Computed values

With r²SCAN+rVV10, we obtain for the etch step (*NH)SiF3 + HF(g) + H2O(g) → *NH2 + H2O(g) + SiF4(g) (HF breaking the last Si-N back bond, with H2O as the proton's relay) on α-cristobalite SiO2(101) at a single-silanol coverage of 4.9 groups/nm² (1.63 nm² cell) a length of the newly formed N–H bond in the product of 1.01 angstrom.
Calculations on boron in an interstitial position (B_i) in 4H-SiC (4H polytype, charge 0, spin 1/2, about Cs symmetry, nucleus: B with 1 C at 1.39 Å and 2 Si at 1.87 to 1.90 Å, part of the defect, 1.39 Å from the atom with the most spin) with r²SCAN on HSE06 geometries (remark: this charge is never the stable one; in a test radical the isotropic part was over 25% off the all-electron value) yield a ¹¹B Fermi contact term A_iso of -13.6 MHz and a ¹¹B anisotropic hyperfine constant b (A∥ = a + 2b) of 6.82 MHz.
Calculations on HfAuGa (P-6m2) (r2SCAN structure) with DFT-HSE06 yield a resistivity–mean free path product for transport along a, constant-λ approximation of 42.5 ×10⁻¹⁶ Ω m², a ρ₀λ product along c (constant mean free path approximation) of 43.8 ×10⁻¹⁶ Ω m² and a product of bulk resistivity and electron mean free path ρ_0λ (constant λ, conductivity averaged over directions) of 42.9 ×10⁻¹⁶ Ω m².
Calculations on an excess Cu atom dissolved in OSG (SiCOH) with 1 methyl : 3 Si (mean over cells' lowest sites) with DD-PBE0 on r²SCAN geometries (remark: not checked against measurements; the glass is a bond-switching model) yield a (1+/2+) defect level above the top of the valence band of 2.74 eV and a (1−/1+) defect level above the top of the valence band of 6.96 eV.